## Na2AlBC2 (P-6m2), at 2 GPa
DFT-LDA results
remark: doubtful; without LO-TO splitting
highest phonon wavenumber at q = 0 (without LO–TO splitting): 1012 cm⁻¹

## TaFeBa₂O₆ (#123), under +1.5% shear between [001] and [110]
DFT (PBE) results
average DOS within approximately ±0.2 eV of the Fermi level: 0.243 states/eV per atom
spin polarization P close to the Fermi level: -43.81 %
maximum spin magnetic moment on a single atom: 3.898 Bohr magnetons

## Al4PN3 (P-43m)
DFT (PBEsol) results
bulk modulus B: 156 GPa

## InGa3Se2S2 (P3m1), -3% uniaxial strain along [1-100]
MACE-MPA-0+D3(BJ) (machine-learned potential) results
frequency of the lowest Γ-point optical mode (negative values denote imaginary frequencies): 22.94 cm⁻¹

## GaCuSiO₄ (#9)
r²SCAN+D4 results
formation energy: -1.99 eV/atom

## Al6P2As3Sb (Cm), -0.8% uniaxial strain along [001]
DFT (PBE) results
remark: without LO-TO splitting
highest phonon wavenumber at q = 0 (without LO–TO splitting): 402 cm⁻¹

## HfNb5N6 (P-6m2), on the lattice of HfZr5N6
optB88-vdW results
average DOS within approximately ±0.4 eV of the Fermi level: 0.350 states/eV per atom

## alpha-Al₂O₃
LAK results
average electron effective mass: 0.38 mₑ